First-principles data

rhombohedral CsV(SO$_4$)$_2$ (R$\bar{3}$) by r2SCAN+U => electron mass m* in the basal (ab) plane 4.7 m_e